## amorphous Bi68Ti25Nb7 oxide
r2SCAN with HSE06's shift results
remark: a learned potential made the glass
computed Tauc gap: 3.51 eV
refractive index at 633 nm: 2.343

## As₂₄Ge₁₁.₅Se₆₄.₅ glass
r2SCAN+D3 results
remark: a learned potential made the glass
computed gap without tail states: 1.69 eV